Crystal	Space group	Case	Method	Remark	Work function Φ [eV]
FeNiB₂	Pmn2₁	(100)-oriented surface, thickness t = 4.6 Å	RPBE	doubtful	4.8
PdIr	R-3m	(10-11) surface, 4.7 Å film	DFT-PBEsol	-	5.3